Calculations on a sheet of BiSbSe2Te with PBE+D3(BJ) yield an electron affinity χ of 4.66 eV.

Calculations on vacancy-ordered double perovskite Cs2SnBr6 (Fm-3m) with DFT-PBEsol yield an average electron effective mass of 0.34 m_e.

Calculations on marcasite FeS₂ with DFT-PBE yield a calculated bandgap energy of 0.85 eV.

Calculations on ordered Hf₀.₅Ti₀.₅Si (Cmmm) with vdW-DF2 (remark: doubtful: it relaxed to a cell whose proportions differ from the given one's by over 8%) yield a ΔH_f of -0.21 eV per atom.

With DFT-HSE06, we obtain for a two-dimensional crystal of Zn₂PBr (two layers, parallel, Br over Br) (remark: doubtful) an ionization potential (IP) of 4.76 eV.

Calculations on Fe2Co2NiPd (P3m1) (1 + 1 superlattice) with PET-OMat-S (machine-learned potential) yield a bulk modulus K of 113 GPa.

Calculations on C15 ZrV₂ (Fd3̄m) with WC (remark: doubtful: it includes the strain energy of another functional's geometry) yield a ΔH_f of 0.04 eV per atom.

With RPBE, we obtain for TiTaSiGe (Pmm2) a DOS near E_F (about ±0.4 eV) of 0.503 states/eV per atom.

With DFT-PBE, we obtain for CoIr (R3̄m) (1 + 1 superlattice) (remark: not the ground state) a net spin moment of 0.86 Bohr magnetons per atom.

With DFT-r2SCAN, we obtain for V₂CP MAX phase a calculated bandgap energy of 0.00 eV.

Calculations on ideal beta-cristobalite GeO₂ with GLLB-SC (remark: doubtful) yield a hole effective mass (harmonic mean over directions) of 1.485 m_e.

Calculations on a two-dimensional crystal of ScSbSe₂Te (two layers, parallel, Te over Sb) with MACE-MPA-0+D3(BJ) (machine-learned potential) yield a bilayer binding energy of 0.453 J m⁻².

Calculations on CeLaTa2S2 (P4mm) with DFT (LDA) yield a DOS near E_F (about ±0.4 eV) of 1.433 states/eV per atom.

Calculations on ZrTiCl8 (P2) (1 + 1 superlattice) with DFT (LDA) yield a cell volume per atom of 23.6 Å^3/atom.

Calculations on HfTiBC (Pmc2₁) (1 + 1 superlattice) with DFT-PBEsol yield a DOS near E_F (about ±0.4 eV) of 0.305 states/eV per atom.

Calculations on In₃Ga₃P₅As (Cm) (1 + 1 superlattice) with MACE-MPA-0+D3(BJ) (machine-learned potential) yield a G_Hill of 33.87 GPa, a polycrystalline Young's modulus (Hill) of 88.17 GPa, a highest zone-center phonon frequency of the computed cell of 357.5 cm-1, a Poisson's ratio (Voigt–Reuss–Hill average) of 0.302, an empirical Vickers hardness estimate of 5.114 GPa and a polycrystalline longitudinal sound velocity of 5.087 km s⁻¹.

With DFT-PBE, we obtain for a two-dimensional crystal of VTeSe (remark: doubtful) an ionization potential (IP) of 4.82 eV.

Calculations on TiCoPtAl (Pmmm) with DFT-PBEsol (remark: doubtful: the average over energy may be far from the value at the Fermi level itself, and can even change the other way) yield a DOS near E_F (about ±0.4 eV) of 0.995 states/eV per atom.

Calculations on HfZrCN (C2/m) (1 + 1 superlattice) with DFT-PBEsol yield a cell volume per atom of 12.1 Å^3/atom.

Calculations on CdZnSe2 (P63mc) with PET-OMat-S (machine-learned potential) yield a cell volume per atom of 26.7 Å^3/atom.

With DFT-PBEsol, we obtain for 4H-ZnS (P63mc) a hole effective mass (harmonic mean over directions) of 0.390 m_e. In experiments on ZnS (phase not stated), the hole mass is 0.57 m_e (weighted average).

With DFT-PBEsol, we obtain for a two-dimensional crystal of MoSSe (two layers, parallel, Se over Mo) (remark: doubtful) an ionization potential (IP) of 5.94 eV.

Calculations on a two-dimensional crystal of TiSeTe (two layers, parallel, Se over Se) with PBE+D3(BJ) yield a DOS near E_F (about ±0.2 eV) of 0.426 states/eV per atom and a bilayer binding energy of 0.553 J m⁻².

Calculations on NbTiGe₂ (Pmmm) with rSCAN yield a DOS near E_F (about ±0.4 eV) of 0.531 states/eV per atom.

With DFT-PBEsol, we obtain for Mg₂ZnCuO₄ (P6̄m2) (1 + 1 superlattice) a ΔH_f of -1.86 eV per atom.

With DFT-PBEsol, we obtain for MgZnPI (Pm) (3 + 3 superlattice) a cell volume per atom of 27.4 Å^3/atom.

Calculations on Sr₂BiTaO₆ (Amm2) with DFT-PBEsol (remark: doubtful) yield a hole effective mass (harmonic mean over directions) of 2.005 m_e.

Calculations on a two-dimensional crystal of SnSSe (two layers, parallel, Se over Se) with HSEsol (remark: doubtful) yield an ionization potential (IP) of 6.92 eV.

With PET-OMat-S (machine-learned potential), we obtain for ordered Zn₀.₅Cd₀.₅Se₀.₅Te₀.₅ (Pmm2) (3 + 3 superlattice) a cell volume per atom of 29.7 Å^3/atom.

Calculations on HfZr3C2N2 (Cmmm) (1 + 1 superlattice) with rSCAN (remark: doubtful: it includes the strain energy of another functional's geometry) yield a ΔH_f of -1.60 eV per atom.

Calculations on cubic perovskite KSnI₃ (Pm3̄m) with DFT-PBE yield a ΔH_f of -0.95 eV per atom.

With revPBE, we obtain for CeHfO₄ (P4/mmm) (1 + 1 superlattice) an average electron effective mass of 3.54 m_e.